DFT results

w-Al₀.₇₅Sc₀.₂₅N:(Be,O) with Be substituting 4.17% of cations and O substituting 4.17% of anions, relaxed lattice parameters and positions (zero stress), one Al₃₄Sc₁₂Be₂N₄₆O₂ SQS, no configurational averaging by PBEsol (remark: the same calculation in r2SCAN+rVV10 missed its lab check) -> optical permittivity perpendicular to c 5.11, optical permittivity along c 5.41
GaAs (F-43m), ordered alloy with Al on 1 of 4 Ga sites, neutral Ga3AlAs4 cell of symmetry P-43m, in shear on (111) along [11-2], other stresses relaxed by r²SCAN -> strain energy (at 42% shear strain) 288.6 meV/atom, strain energy (at 45.5% shear strain) 320.5 meV/atom, strain energy (at 49% shear strain) 350.6 meV/atom
bare Mo(110) slab, C atom (bonded to 2 H and C, and to 2 Mo of the surface) of intact adsorbed C2H4, adsorption density 0.89 nm⁻² by RPBE ΔSCF on r2SCAN+rVV10 geometries (remark: at best metastable, as a reacted form is lower) -> core-level C 1s binding energy (from the Fermi level, calibrated to one measured line) 284.01 eV
adlayer of acac on Ni/Si-terminated NiSi(010) (axes b < a < c), 1.73 nm² cell, acac: acetylacetonate by rev-vdW-DF2 -> work function (2.3 per nm²) 4.03 eV, mean Bader charge per adsorbate (2.3 per nm²) -2.19 e, work function (2.9 per nm²) 3.83 eV, mean Bader charge per adsorbate (2.9 per nm²) -1.76 e, work function (3.5 per nm²) 3.98 eV, mean Bader charge per adsorbate (3.5 per nm²) -1.58 e
rutile cell of 8 TiO₂ formula units with substitution of 1 Zn for Ti and 2 F for O, lowest arrangement found, stress-free, space group C2/m, the ideal rutile cell's axes a ≤ b, single domain at 0 K and fixed strain by LDA (remark: the same calculation in r2SCAN+rVV10 missed its lab check; undoped rutile TiO2 comes out much too soft) -> lowest principal static permittivity 44.6, middle principal static permittivity 96.6, highest principal static permittivity 124
an isolated pair of neutral Sn and Hf atoms, lowest electronic state found, spin-unrestricted by scalar-relativistic CCSD(T) (remark: unlike r2SCAN's) -> net number of unpaired spins (1.5 Å apart) 0.00
In-Ga-Zn oxide (amorphous, 1:3:6 metal atomic ratio), Ga atom (neighbours O at 1.84, 1.85 and 1.93 Å; nearest metal Zn at 2.97 Å; 1.85 Å from the defect) with the most spin in its sphere at an O vacancy (charge +1; the missing O was bonded to 2 Ga and 2 Zn; nearest metals Ga at 1.9 Å, Zn at 2.4 Å, Zn at 2.4 Å, Ga at 2.7 Å and Ga at 3.5 Å) by r²SCAN (remark: not checked against measurements; a learned potential made the glass; this method's Ga and In couplings were 30 to 70% too small in two measured radicals; the isotropic part lacks core polarization; this form is never the stable one in HSE06) -> isotropic ⁶⁹Ga hyperfine coupling 2491 MHz, principal ⁶⁹Ga hyperfine value (smallest in size) 2418 MHz, principal ⁶⁹Ga hyperfine value (middle in size) 2420 MHz, principal ⁶⁹Ga hyperfine value (largest in size) 2636 MHz
gaseous BMe2(AsH3)⁻, singlet, rearranged, anion of: (arsine)dimethylboron by ωB97X-D3(BJ) -> shortest B-C distance 1.633 Å, B-As distance 2.123 Å
NbSi₂ (P6₂22, No. 180), niobium atoms randomly occupying silicon lattice sites, Si-site fraction 5%, overall site fraction 3.2/100 by r2SCAN on PBEsol geometries -> rough share of the projected density of states at the Fermi level (on Nb) 86 %, rough share of the projected density of states at the Fermi level (on Si) 14 %
V_O near the orthorhombic Hf₀.₅Zr₀.₅O₂(100)/amorphous SiO₂ interface, at a depth of 5.8 Å in amorphous SiO₂ from interface 2, 2-fold coordinated by Si by TASK (remark: one site in one model; a metastable level in HSE06; the same calculation in HSE06 missed its lab check) -> transition level above valence band of orthorhombic Hf0.5Zr0.5O2 (+2/+1) 0.83 eV, transition level above valence band of orthorhombic Hf0.5Zr0.5O2 (+1/0) 0.38 eV
Ta₂C (P3̄m1, No. 164), Al diffusion by exchange with a vacancy, substitutional on the Ta site, paired with V_Ta by optB86b-vdW on r2SCAN geometries (remark: not checked against measurements; activation energies built on it missed their lab check) -> migration barrier (within the (001) plane) 3.29 eV, upper bound on the migration barrier (in all three dimensions) 5.60 eV, top of the highest hop in which the guest moves (above the lowest guest-vacancy pair) 1.70 eV
amorphous In-Ga-Zn oxide (In:Ga:Zn = 5:1:3), O atom (bonded to 3 In and 1 Zn; 3.80 Å from the defect) at an O vacancy holding one H (charge +1; as H on metal; the missing O was bonded to 3 In and 1 Zn; nearest metals Zn at 1.6 Å, In at 2.1 Å, In at 2.6 Å, Zn at 3.0 Å and In at 3.0 Å) by LAK on r2SCAN geometries (remark: such values missed their lab check; a learned potential made the glass) -> quadrupole coupling C_Q of ¹⁷O 2.41 MHz
the reaction Ru(C6H6)(tmm)* + O* → Ru(C6H6)* + CH2C(CH2)CH2O* on Ru(0001), tmm: trimethylenemethane by harmonic transition-state theory on r2SCAN+rVV10//rev-vdW-DF2 (remark: the same calculation in rev-vdW-DF2 missed its lab check on barriers; only an estimate, as no saddle converged) -> log10 of the forward rate constant in s⁻¹ (200 °C, per site at unit coverages) 4.2, log10 of the forward rate constant in s⁻¹ (300 °C, per site at unit coverages) 5.6, log10 of the forward rate constant in s⁻¹ (400 °C, per site at unit coverages) 6.5, log10 of the backward rate constant in s⁻¹ (300 °C, per site at unit coverages) -8.5
reaction Ir(Me-amd)* + O* → Ir* + CH3NC(CH3)(O)NCH3* on Ir(111), Me-amd: N,N'-dimethylacetamidinate by r2SCAN+rVV10//rev-vdW-DF2 (remark: the same calculation in rev-vdW-DF2 missed its lab check; the saddle is only one stage's, and another may be higher; DFT didn't follow the whole path) -> activation barrier from the separately adsorbed reactants 1.60 eV
MoSi₂ (I4/mmm, No. 139), C11b-type, uniaxial deformation normal to the (110) plane, zero transverse strain by r²SCAN (remark: past the first instability in r2SCAN) -> strain energy (at 12% tensile strain) 205.4 meV/atom, strain energy (at 15% tensile strain) 295.8 meV/atom, strain energy (at 18% tensile strain) 392.7 meV/atom, strain energy (at 21% tensile strain) 492.8 meV/atom, strain energy (at 24% tensile strain) 593.5 meV/atom, strain energy (at 27% tensile strain) 692.6 meV/atom
the gas-phase dissociative electron attachment e⁻ + GeF4(OH2) → GeF4⁻ + H2O by PBE0-D3(BJ)//ωB97X-D3(BJ) (remark: not checked against measurements) -> thermochemical threshold energy at 0 K -1.22 eV
bare Co(0001), reaction Ti(NMe2)4 → C8H23N4Ti* + H* (by C-H scission; Ti(NMe2)4 = tetrakis(dimethylamido)titanium), 0.84 nm² cell, gas at 10 Pa by transition-state theory on optB88-vdW//r2SCAN+rVV10 (remark: r2SCAN+rVV10 missed its lab check on sticking probabilities; assumes that the H is carried off; crowded by its periodic images; with estimated vibrations) -> log10 of the net rate per site in s⁻¹, ignoring competing reactions (150 °C) 4.2, log10 of the net rate per site in s⁻¹, ignoring competing reactions (250 °C) 4.2, log10 of the net rate per site in s⁻¹, ignoring competing reactions (350 °C) 4.1, log10 of the net rate per site in s⁻¹, ignoring competing reactions (450 °C) 3.9
CuCl₂ surface with (001) orientation, reaction Cu* + NMe3(g) → Cu(NMe3)* at a top Cu atom (originally bonded to 4 Cl), 1.67 nm² surface cell by HSE06-D3(BJ)//r2SCAN+rVV10 (remark: not checked against measurements; a lower magnetic state may exist; a state may be metastable) -> reaction energy of the ligand's uptake -0.29 eV
w-GaN with 12.5% Ge and 4.17% compensating vacancies on the cation sublattice, σ = 0, monodomain, single SQS configuration, Ga₄₀Ge₆N₄₈ by HSE06 (remark: not checked against measurements) -> elastic constant C11 341 GPa, elastic constant C12 122 GPa, elastic constant C13 88 GPa, elastic constant C33 369 GPa, elastic constant C44 94 GPa
a 2-atom Sn cluster on bare GaN(10-10), lowest form found, unreacted with the surface by rev-vdW-DF2 (remark: the same calculation in r2SCAN+rVV10 missed its lab check) -> binding energy per atom against isolated adatoms (positive if bound) 0.27 eV, energy to detach one atom as an isolated adatom 0.54 eV
rearranged form of amorphous Si3N4 with F and NH, after replacing 0.9 N per nm² by 3 F each, reaction N(surface) + 3/2 F2(g) → 3 F(surface) + 1/2 N2(g), 1.16 nm² surface cell by rev-vdW-DF2//r2SCAN+rVV10 (remark: not checked against measurements; its edge-sharing tetrahedra may be unusually reactive; one patch of a glass that a learned potential made) -> mean reaction energy (from zero up to this coverage) -11.58 eV
In/Nb co-doped orthorhombic Pbcn HfO₂ with 12.5% In and 12.5% Nb on the cation sites, relaxed lattice parameters and positions (zero stress), one Hf₂₄In₄Nb₄O₆₄ SQS, no configurational averaging by r²SCAN (remark: not checked against measurements) -> shortest edge of the pseudocubic cell 4.891 Å, middle edge of the pseudocubic cell 5.215 Å, longest edge of the pseudocubic cell 5.752 Å
gas-phase dissociative electron attachment e⁻ + BCl2(OPh) → BCl(OPh) + Cl⁻ by PBE0-D3(BJ)//ωB97X-D3(BJ) (remark: not checked against measurements) -> thermochemical threshold energy at 0 K 1.54 eV
amorphous SiO₂ with 4.1 OH per 100 Å² of surface, reaction O-H* + RuO4 → O-RuO3(OH)* at a full inhibitor layer of butanoic acid (bound by nPrCOOH + OH* → C4H7O2* + H2O; 3.4 per nm²), 1.45 nm² supercell by r2SCAN+rVV10 (remark: not checked against measurements; an unconfirmed saddle; one patch of a glass that a learned potential made; the slab has a lower form) -> transition-state energy (relative to the separated reactants) 1.43 eV, activation barrier (from the adsorbed state) 1.99 eV, shift of the transition-state energy by the inhibitor (inhibited less uninhibited surface, each at its best site) 0.79 eV